{"compound": "BiPdRh", "space_group": "#129", "method": "HSE06 hybrid DFT", "remark": "without LO-TO splitting", "top zone-centre optical mode [cm^-1]": 218}
{"compound": "Au₅CdP", "space_group": "#123", "method": "HSE06 hybrid DFT", "remark": "doubtful: it includes the strain energy of another functional's geometry", "E_form [eV per atom]": 0.04}
{"compound": "CuNCO", "space_group": "#8", "method": "TASK", "remark": "doubtful", "effective mass of electrons [mₑ]": 1.97}
{"compound": "RhBa₃C₃N₃", "space_group": "#176", "system": "-0.8% strain applied along the [11-20] axis", "method": "r2SCAN meta-GGA", "calculated direct gap E_g,dir [eV]": 1.179}
{"compound": "CoMn₂Si₃", "space_group": "#65", "system": "+4.5% [100] uniaxial strain, lateral dimensions fixed", "method": "DFT (PBEsol)", "total magnetic moment per atom [μ_B/atom]": 0.00}
{"compound": "Ru₂Nb", "space_group": "#194", "method": "SevenNet-l3i5 (machine-learned potential)", "E_form [eV per atom]": -0.09}
{"compound": "Hg₃ZnSe₂Te₂", "space_group": "#35", "method": "HSE06 hybrid DFT", "calculated direct gap E_g,dir [eV]": 0.320}
{"compound": "Y₅CSe₄", "space_group": "#87", "method": "r2SCAN meta-GGA", "atomic volume [A^3/atom]": 22.6}